We ran SG4 on the (111) surface of Ti6Ga2O (Fm-3m) (9.3 Å film) (remark: doubtful: it includes the strain energy of another functional's geometry) and found that its surface energy σ is 2.45 J m-2.
When the (100) face of In2Ti5Sb (I4/mmm, #139) (4.1 Å film) is calculated with DFT-HSE06, the theoretical VBM–CBM gap is 0.00 eV.
When chalcopyrite cadmium germanium phosphide is calculated with DFT-HSE06, the lowest photon energy hν with α ≥ 10 μm⁻¹ is 2.556 eV, the reflectance (589 nm) is 33.28 %, the optical constant n at 589 nm is 3.721, the extinction coefficient κ (λ = 589 nm) is 0.144, the optical constant n at 193 nm is 1.891 and the extinction coefficient κ (λ = 193 nm) is 2.603. In experiments on CdGeP2 (I-42d), the refractive index is 3.15 (chalcopyrite, at 10600 nm).
We ran DFT-r2SCAN on neutral Va_Ge (next to 3 Ge and 1 Si) in SiGe (Imm2, #44) (32-atom cell) and found that its theoretical energy separation between the highest filled and lowest empty states is 0.000 eV.
When the (010) face of Sn2Si5C (Cm, #8) (9.6 Å film) is calculated with DFT (LDA), the DOS near E_F (about ±0.2 eV) is 0.249 states/eV per atom.
We ran DFT-HSE06 on neutral Al_Ge in Al3Au4Sr2Ge (P-4m2, #115) (40-atom cell) and found that its DOS near E_F (about ±0.4 eV) is 0.349 states/eV per atom.
We ran r2SCAN+D3(BJ) on dehydroxylated pyrophyllite (Al2Si4O11) and found that its hole effective mass m_h* harmonically averaged over directions is 4.063 mₑ.
When the (100) face of SnGe7C2 (I-4m2, #119) (3.7 Å film) is calculated with DFT-PBEsol (remark: doubtful), the vacuum work function is 4.17 eV.